r²SCAN+rVV10 gives ScCuIn2 (space group No. 63) an E_form of -0.34 eV/atom. r²SCAN+rVV10 gives Ag2S (space group No. 63) an E_form of -0.11 eV/atom. In experiments on Ag2S (acanthite, P21/c), the formation enthalpy is -32 kJ/mol, or -0.111 eV/atom (298.15 K). HSE06 predicts that PdSe2 (space group C2/c) has an E_form of -0.38 eV/atom. r²SCAN+rVV10 predicts that Ge2P2S6 (space group Pc) has an E_form of -0.29 eV/atom. r²SCAN+rVV10 predicts that SrCa(O2)2 (space group C2/m) has an E_form of -2.16 eV/atom. r²SCAN+D4 predicts that HgAs2 (space group No. 164) has an E_form of 0.02 eV/atom. r2SCAN gives Sr2ScGaO5 (space group Ima2) an E_form of -3.08 eV/atom. r2SCAN gives LiNb8O10 (space group No. 141) an E_form of -2.30 eV/atom.